Calculated properties

beta-HgS (F-43m) by DFT-PBE => K$_{0}$ 50 GPa [lab value: HgS (cinnabar, P3121): bulk modulus = 19.4 GPa (diamond-anvil powder XRD)]